| Crystal | System | Functional | Remark | Result |
|---|---|---|---|---|
| clean Ta(110) | surface Ta atom (bonded to 10 Ta, and to N of the adsorbate; level with the adsorbate-free surface's top heavy atom; one of 2 alike) beside the adsorbed product of the step NH3 → NH2* + H* (NH3 dissociates at a bond to H), coverage = 0.81/nm2 | r2SCAN ΔSCF on r2SCAN+rVV10 geometries | the product may have lower forms | Ta 4f7/2 binding energy (referenced to the Fermi level, calibrated to one measured line) 22.08 eV; tantalum 4f7/2 core-electron binding energy shift (ΔCEBE) from the same level in the substrate 0.51 eV; initial-state component of the Ta 4f7/2 binding energy shift with respect to the substrate line 0.63 eV; final-state contribution to the Ta 4f7/2 core-level shift relative to the substrate peak -0.12 eV |
| Ir(111) slab with a p(2×2) array of O adatoms in threefold fcc positions (¼ monolayer) | Ta atom (bonded to 5 F, and to O of the surface) of intact adsorbed TaF5, coverage = 0.98/nm2 | RPBE ΔSCF on r2SCAN+rVV10 geometries | its lab check passed, but had no case like this; its calibration, in a metal, may not carry over; a bond of the surface opens; less sure for a transition metal in a compound | Ta 4f7/2 binding energy (referenced to the Fermi level, calibrated to one measured line) 25.31 eV |
| H-terminated Si0.5Ge0.5(100)-(2×1) (one H per dimer atom) | Ta atom (bonded to H and 5 Cl) of intact adsorbed TaCl5, coverage = 0.82/nm2 | PBEsol ΔSCF on r2SCAN+rVV10 geometries | its lab check passed, but had no case like this; one random arrangement of the alloy; its calibration, in a metal, may not carry over; less sure, as electrons probably drifted into a level that the hole pulls down; less sure for a transition metal in a compound | Ta 4f7/2 binding energy (referenced to the vacuum level of the adsorbate-free surface, calibrated to one measured line) 30.84 eV |